| compound | case | functional | sheet distortion energy (E_dist) [eV] |
|---|---|---|---|
| one Li atom on free-standing monolayer 1H-MoS2 with one S vacancy in the top face, under 6% biaxial tensile strain | transition-state structure for through-plane migration across the sheet | r2SCAN+rVV10 | 1.48 |
| Ca (single atom) / free-standing pristine 1L 1T-ZrS2 | transition-state structure for through-plane migration across the sheet | r2SCAN+rVV10 | 4.56 |